Simulation summary

Ti3Ge (space group No. 82), (110) face, Ti-terminated, with Ti and TiGe beneath by DFT (r2SCAN) -> tensile surface stress averaged over directions -0.4 N/m
β-gallium(III) oxide, substitutional Ca impurity at the Ga site complexed with the H interstitial (Ca_Ga–H_i) by DFT (r2SCAN) -> transition level above valence band (+1/0) -0.08 eV
AlICl6 (space group P21), Cl vacancy, site 2a at 0.2 0.04 0.32 by r2SCAN+rVV10 with HSE06 band edges -> zero phonon line (electron capture at charge 0) 2.17 eV, relaxation energy (electron capture at charge 0) 1.44 eV, emission peak if radiative (electron capture at charge 0) 0.73 eV, emission width at 300 K (electron capture at charge 0) 0.65 eV
Zr4Pd2O (space group No. 227), neutral Zr vacancy (VZr), 48f (0.44, 0.12, 0.12), under zirconium-rich growth conditions by DFT (r2SCAN) -> defect formation energy 1.86 eV